First-principles data

With r²SCAN+rVV10, we obtain for a Pt$_{5}$Se$_{4}$(001) [P2$_{1}$/c]/BP(110) [F$\bar{4}$3m] junction a smallest cross-interface atomic separation of 2.08 Å and an interfacial dipole shift of -0.09 eV.
Calculations on the AlF$_{3}$(11$\bar{2}$0) [R$\bar{3}$c]/SrGd$_{2}$O$_{4}$(001) [Pnma] interface with r²SCAN+rVV10 with HSE06 band edges (remark: 4f levels left out) yield a VBM of AlF$_{3}$ relative to SrGd$_{2}$O$_{4}$ of -4.70 eV and a CBM of AlF$_{3}$ relative to SrGd$_{2}$O$_{4}$ of 0.96 eV.
Calculations on a MoN(11$\bar{2}$0) [P6$_{3}$mc]/BiGaO$_{3}$(010) [Pcca] junction with r²SCAN+rVV10 yield a smallest cross-interface atomic separation of 1.73 Å and an interfacial dipole shift of 1.05 eV.
Calculations on a PbSe(100) [Fm$\bar{3}$m]/InGaP$_{2}$(100) [P$\bar{4}$m2] [zincblende (110)] junction with r²SCAN+rVV10 yield a W$_{sep}$ of 0.48 J/m2, a smallest cross-interface atomic separation of 2.73 Å and an interfacial dipole shift of -0.51 eV.
With r²SCAN+rVV10, we obtain for a PdCoO$_{2}$(01$\bar{1}$2) [R$\bar{3}$m]/Cr$_{2}$AlC(10$\bar{1}$0) [P6$_{3}$/mmc] junction a W$_{sep}$ of 2.49 J/m2, a smallest cross-interface atomic separation of 1.89 Å and a ΔΦ (PdCoO$_{2}$ relative to Cr$_{2}$AlC) of 0.59 eV.
With r²SCAN+rVV10, we obtain for a PdS(110) [P4$_{2}$/m]/TlCl(110) [Pm$\bar{3}$m] junction a W$_{sep}$ of 0.45 J/m2, a smallest cross-interface atomic separation of 2.69 Å and an interfacial dipole shift of 0.63 eV.
Calculations on monolayer SnS on Re(0001) with r²SCAN+rVV10 (remark: the sheet didn't stay whole) yield a W$_{ad}$ (unrelaxed) of 3.346 J/m2, a vertical distance between the monolayer and the surface of 2.569 Å, a work function Φ of the contact of 5.114 eV and a VL shift on addition of the two-dimensional layer of -0.384 eV.
With r²SCAN+rVV10, we obtain for F-43m ZnS(100) on P63mc ZnO(11-20) a W$_{sep}$ of 1.41 J/m2, a smallest cross-interface atomic separation of 1.92 Å and an interfacial dipole shift of -0.42 eV.
With r²SCAN+rVV10 with HSE06 band edges, we obtain for Fm-3m YSb(100) on Fm-3m MgO(100) (remark: this method failed a lab check: a barrier's change between two metals on one substrate) a Schottky barrier to the conduction band of 3.41 eV and a Schottky barrier to the valence band of 3.29 eV.
Calculations on the La$_{0.5}$Bi$_{0.5}$Al$_{0.75}$In$_{0.25}$O$_{3}$/K$_{x}$Ag$_{1-x}$SbO$_{3}$ (x = 0.5) heterojunction (substrate: K$_{0.5}$Ag$_{0.5}$SbO$_{3}$(001)) with a dielectric-dependent hybrid+SOC yield a VBM of La$_{0.5}$Bi$_{0.5}$Al$_{0.75}$In$_{0.25}$O$_{3}$ relative to K$_{0.5}$Ag$_{0.5}$SbO$_{3}$ of 0.075 eV, a computed energy gap of La$_{0.5}$Bi$_{0.5}$Al$_{0.75}$In$_{0.25}$O$_{3}$ of 4.160 eV and a computed energy gap of K$_{0.5}$Ag$_{0.5}$SbO$_{3}$ of 1.126 eV.
Experimentally, Au on Ga2O3 (β) has a Schottky barrier for electrons of 1.07 eV (n-type, e-beam evaporated contact, ideality factor 1.02, I-V). With r²SCAN+rVV10 with HSE06 band edges, we obtain for the Au(111)/Ga$_{2}$O$_{3}$(11$\bar{2}$0) (corundum type) interface a Schottky barrier to the conduction band of 1.07 eV.
Calculations on In in place of Si at the interface of Er3Si5(0001) on Si(111) (0.65×10¹⁴ per cm²) with r²SCAN (remark: the reference site may not be converged; an idealized interface; this method failed its lab check) yield a segregation energy from bulk Si of -0.95 eV and a dopant energy at the interface relative to that in bulk Er$_{3}$Si$_{5}$ of 0.06 eV.